Calculated properties

Formula  Method  Shortest nearest-neighbor distance across the interface [angstrom]  Interface dipole potential step ΔV [eV]
BiVO<sub>4</sub> (010) (Pbcn) covered by NiAs (10-10) (P6<sub>3</sub>/mmc)  r2SCAN+rVV10  2.63  -0.408